First-principles data

Within r2SCAN+rVV10, monoclinic potassium sodium indium iodide (KNa2In3I6) (space group C2/m) is found to have a quadrupole coupling size (Na) of 0.645 MHz and a highest NQR line (Na) of 0.327 MHz. tetragonal MnGeOSe (space group P4/nmm) was studied in r2SCAN+rVV10, where its quadrupole coupling size (Ge) equals 158 MHz, its highest NQR line (Ge) equals 26.3 MHz, its field gradient Vzz (O) equals 3.55 ×10²¹ V/m², its field gradient's asymmetry (O) equals 0.00, its quadrupole coupling size (O) equals 2.19 MHz and its highest NQR line (O) equals 0.658 MHz. Within r2SCAN, monoclinic Sc4BiAsSe2 (space group P2/m) is found to have a quadrupole coupling size (As) of 5.31 MHz and a highest NQR line (As) of 2.70 MHz. Within r2SCAN, orthorhombic copper scandium zirconium selenide (CuScZrSe4) (space group Imma) is found to have a quadrupole coupling size (Sc) of 5.13 MHz, a highest NQR line (Sc) of 1.10 MHz, a field gradient Vzz (Zr) of 2.35 ×10²¹ V/m², a field gradient's asymmetry (Zr) of 0.73, a quadrupole coupling size (Zr) of 10.0 MHz and a highest NQR line (Zr) of 2.77 MHz.